Simulation summary

DFT-PBEsol run on LaY2In6 (P6/mmm), neutral Y antisite on the In site, simulation box of 27 atoms finished: density of states N(E) averaged over approximately E_F ± 0.4 eV = 0.488 states/eV per atom
HISS run on tungsten monoboride (C2/c), Se substitutional on B, 1-in-14 replacement finished: density of states N(E) averaged over approximately E_F ± 0.4 eV = 0.274 states/eV per atom
DFT-PBEsol run on NbNi14Zn (P4/mmm) finished: density of states N(E) averaged over approximately E_F ± 0.4 eV = 1.339 states/eV per atom, spin polarization P close to the Fermi level = -40.84 %, maximum atom-resolved spin moment = 0.726 Bohr magnetons
DFT-PBEsol run on Ti2GaN (P63/mmc), Ta substitutional on Ti, 1-in-16 replacement finished: density of states N(E) averaged over approximately E_F ± 0.4 eV = 0.425 states/eV per atom